Zn24Se6S17 (Pm) by r²SCAN → magnetization M 0.00 μB/atom
wurtz-stannite Cu2HgSiS4 by HSE06 → magnetization M 0.00 μB/atom
Ga2S3 (R-3m) by rev-vdW-DF2 → magnetization M 0.00 μB/atom
Sr2VO3N (P21/c) by r²SCAN → magnetization M 0.00 μB/atom
SbPSeS2 (P21/c) by r2SCAN+D4 → magnetization M 0.00 μB/atom
LaPdGeO (P4/nmm) by r²SCAN → magnetization M 0.00 μB/atom
K4CaI6 (R-3c) by r²SCAN → magnetization M 0.00 μB/atom
Y11Ta4TcO28 (P1) by r²SCAN (remark: the magnetic order is undecided) → magnetization M 0.09 μB/atom
HfMnHg2 (P4/nmm) by r²SCAN → magnetization M 0.00 μB/atom
ordered Cs5.5K0.5MgGe8 (P21) by r²SCAN → magnetization M 0.00 μB/atom
PdPt2Sn3S3 (Pca21) by r2SCAN+rVV10 → magnetization M 0.00 μB/atom
CaHf15O31 (P1) by r²SCAN → magnetization M 0.00 μB/atom
Pt7IrO15F (Pm) by B3LYP → magnetization M 0.00 μB/atom
Ba2La2Cu2Ti2O11 (P4/mmm) by r²SCAN → magnetization M 0.00 μB/atom
ScZrW2MoC5 (P63mc) by r²SCAN → magnetization M 0.00 μB/atom
Cu5Sn4 (C2) by r²SCAN → magnetization M 0.00 μB/atom